- reaction Ru(dmbd)* → Ru* + dmbd* on Ru(0001), dmbd: 2,3-dimethylbutadiene: harmonic transition-state theory on RPBE//rev-vdW-DF2 (remark: DFT didn't follow the whole path) log10 k_f(200 °C) in s⁻¹ -4.0, log10 k_f(300 °C) in s⁻¹ -1.3, log10 k_f(400 °C) in s⁻¹ 0.5, log10 of the reverse rate constant in s⁻¹ at 300 °C, per site at unit coverages 4.8
- surface reaction MoO₂I₂* + Al* ⟶ MoO₂I* + AlI* on the Mo(110) slab: harmonic transition-state theory on optB88-vdW//rev-vdW-DF2 (remark: the same calculation in rev-vdW-DF2 missed its lab check on barriers) log10(k_f/s⁻¹) at 200 °C, per site at unit coverages 5.2, log10(k_f/s⁻¹) at 300 °C, per site at unit coverages 6.6, log10(k_f/s⁻¹) at 400 °C, per site at unit coverages 7.5